Calculated properties

With r2SCAN+rVV10, we obtain for C33H33Fe3MoO3P3 (R3) a field gradient Vzz (P) of -8.96 ×10²¹ V/m², a field gradient's asymmetry (P) of 0.07, a field gradient Vzz (O) of -0.42 ×10²¹ V/m², a field gradient's asymmetry (O) of 0.20, a quadrupole coupling size (O) of 0.258 MHz and a highest NQR line (O) of 0.077 MHz.